Simulation summary

* Cu3 Ni1 (#65): r²SCAN+DMFT at 600 K with a fixed double counting, paramagnetic DMFT gap in the paramagnetic phase 0.0 eV, m*/m_band (DMFT) 1.44; vs experimental value: Cu0.75Ni0.25 (alloy, Fm-3m): band gap 0 eV (metallic, no gap)
* Cd2 Fe1 Mg1 O8 Sn2 (#5): r²SCAN+U magnetization M 0.0 Bohr magnetons per atom
* Na3LaBi2Se6 (C2/m): r²SCAN+rVV10 formation energy per atom -1.2 eV per atom
* Ir2 O10 W2 Zn1(110) (#136): DFT-r2SCAN surface formation energy 1.4 J/m²
* Ga1 Mn4 V3 (#229): DFT-r2SCAN cell volume per atom 13 Å3/atom
* Cu1 F8 Ni1 (#15): DFT-r2SCAN formation energy per atom -1.4 eV per atom
* C1 Fe2 Si1 Y1 (#63), double counting: fixed, bands: pbesol, kelvin: 600: PBEsol+DMFT at 600 K with a fixed double counting, paramagnetic DMFT gap in the paramagnetic phase 0.0 eV, m*/m_band (DMFT) 1.90, Sommerfeld coefficient γ per formula unit from DMFT 36.2 mJ/(mol K²), largest long-lived local moment along one axis in paramagnetic DMFT 0.67 μ_B, maximum instantaneous local moment along a single axis (DMFT) 1.84 μ_B; vs experimental value: C1 Fe2 Si1 Y1 (Cmcm): band gap 0 eV (a metal, no gap)
* Cu2Zn2O3 (C2): DFT-r2SCAN magnetization M 0.0 Bohr magnetons per atom